DFT results

Compound	Symmetry	Case	Functional	Remark	Result	observed
antiperovskite AlSc3C	Pm-3m	-	GGA-PBEsol	-	longitudinal wave velocity of the polycrystalline aggregate 8.319 km s⁻¹; shear sound speed (polycrystalline) 5.214 km s⁻¹; Debye temperature from elastic constants 653.8 K	-
Li3PS4	P-43m	-	r²SCAN	-	ΔEf -1.10 eV/atom	-
magnesium beryllium cadmium sulfide Mg2BeCdS4	R3m	-	r²SCAN	-	directional harmonic mean hole mass ⟨1/mh*⟩⁻¹ 0.787 m0	-
MgSc2SiO6	R3	-	r2SCAN+D3(BJ)-ATM	-	mean high-frequency relative permittivity 3.871; mean long-wavelength refractive index 1.968; optical anisotropy Δn (ne − no) -0.056	-
MgBiO3	R-3	-2% biaxial strain in the (10-10) plane	r2SCAN+D4	-	volume per atom 13.0 Å^3/atom	-
Mg4IrPdIn2	P-6m2	-	HSE12s	-	volume per atom 19.5 Å^3/atom	-
yttrium cobalt ruthenium phosphide Y2CoRu3P4	C222	(001) biaxial strain, ε = +2%	r²SCAN	-	lowest zone-center optical phonon frequency (negative if imaginary) 90.30 1/cm	-
vanadium niobium phosphide VNbP2	Pmc21	-	PET-MAD-S 1.6 (machine-learned potential)	-	volume per atom 14.8 Å^3/atom	-
lutetium scandium indium sulfide LuScIn4S8	C2/m	(010) biaxial strain, ε = -1%	PET-OMAD-S (machine-learned potential)	without LO-TO splitting	ω_max(Γ) 292 1/cm	-
ordered Cs0.5Rb0.5CaAs	P4mm	-	HSE	-	volume per atom 36.4 Å^3/atom	-
zincblende ZnSe	-	-	HLE16	-	calculated energy band gap 2.62 eV	band gap 2.58 eV (sphalerite, at Γ)
zinc indium tin phosphide ZnIn2SnP4	I-42m	-	HSE	-	calculated Eg (direct) 1.469 eV	-